Simulation summary

Crystal, Symmetry, Case, Theory, Remark, "ρ_film (5 nm, 295 K) [μΩ·cm]", "ρ_film (10 nm, 295 K) [μΩ·cm]", "ρ_film (20 nm, 295 K) [μΩ·cm]"
D1a WNi₄, -, "(001) top surface, current along [100], single crystal with fully diffuse surfaces", r2SCAN + a Boltzmann size-effect model, not checked against measurements; its bulk resistivity comes from a calculation that missed its lab check, 51.6, 41.8, 36.9
tetragonal WB, -, "(111) top surface, current along [1-10], single crystal with fully diffuse surfaces", r2SCAN + a Boltzmann size-effect model, not checked against measurements; its bulk resistivity comes from a calculation that missed its lab check, 19.9, 16.6, 14.8
C14 YOs2, P63/mmc, "(11-20) top surface, current in that plane and perpendicular to [0001], single crystal with fully diffuse surfaces", PBEsol + a Boltzmann size-effect model, not checked against measurements; its bulk resistivity comes from a calculation that missed its lab check; the phonons aren't converged; the lattice has imaginary phonons at 295 K in one or more functionals; the mean free path is too short for Boltzmann transport to be reliable, 99.7, 92.7, 89.4
CaAu₂, Imma, "(110) top surface, current along [1-11], single crystal with fully diffuse surfaces", r2SCAN + a Boltzmann size-effect model, not checked against measurements; its bulk resistivity comes from a calculation that missed its lab check, 34.2, 24.1, 18.8
Lu₂Ni₂In, Cmmm, "(111) top surface, current along [10-1], single crystal with fully diffuse surfaces, with the a axis shorter than b", r2SCAN + a Boltzmann size-effect model, not checked against measurements; its bulk resistivity comes from a calculation that missed its lab check, 28.2, 19.6, 15.1
Nb₃B₄, Immm, "(001) top surface, current along [100], single crystal with fully diffuse surfaces", r2SCAN + a Boltzmann size-effect model, not checked against measurements; its bulk resistivity comes from a calculation that missed its lab check, 13.6, 10.9, 9.34